formula  symmetry  case  theory  remark  result  measured
Fe2Pd5  C2/c, monoclinic  uniaxially strained by -0.8% along [010]  DFT-PBEsol  -  maximum first-shell Pd–neighbour separation r_max 2.931 Å; ⟨ε⊥⟩ 0.281 %  -
LaFCl2  P63/mmc  -  SevenNet-l3i5+D3(BJ) (machine-learned potential)  -  mean atomic volume 23.9 Å^3/atom  -
Na2FeC5N6H4O3  Pnnm, orthorhombic  -  MS1  doubtful  mh* (harmonic average over directions) 5.522 m_0  -
Ba3Bi4Sc2  C2/m, monoclinic  -  PET-MAD-S 1.6+D3(BJ) (machine-learned potential)  -  E_f -1.02 eV/atom  -
AgO5Te2  C2/c, monoclinic  (001) biaxial strain, ε = -0.8%  r2SCAN+D3(BJ)  -  maximum first-shell O–neighbour separation r_max 2.147 Å; out-of-plane strain ε⊥ for the (001) orientation 0.829 %  -
CrTiV2  Fm-3m, cubic  -  MS0  -  mean atomic volume 13.4 Å^3/atom  -
MoMn3Pd12  P4/mmm  at 6 GPa  DFT (r2SCAN)  -  electronic density of states near the Fermi level (within about 0.4 eV) 0.673 states/eV per atom; degree of spin polarisation around EF 1.35 %; largest atomic spin magnetic moment 4.108 μ_B  -
CdAg3  Pm-3m  -  hybrid DFT (HSE06)  doubtful: it includes the strain energy of another functional's geometry  E_f -0.06 eV/atom  -
C4H6N4O3Se2  P-1, triclinic  lattice fixed to that of C4H6N4O3S2  HSE06+D3(BJ)  -  calculated band gap Eg 4.20 eV  -
CaCo4Ge4La  P4/mmm, tetragonal  -  PET-OMat-S (machine-learned potential)  -  modulus of rigidity (Hill average) 55.93 GPa; VRH Young's modulus 141.1 GPa; elastic modulus C11 176.4 GPa; elastic modulus C12 56.55 GPa; elastic modulus C13 73.59 GPa; elastic modulus C33 129.5 GPa  -
TeZn  Pnma, orthorhombic  at 1 GPa  hybrid DFT (HSE06)  -  calculated band gap Eg 1.92 eV  TeZn (F-43m) at ambient pressure: band gap = 2.3 eV (bulk)
C2HfN2Ti2Zr  C2/m, monoclinic  -  r2SCAN+D3(BJ)  -  electronic density of states near the Fermi level (within about 0.4 eV) 0.318 states/eV per atom  -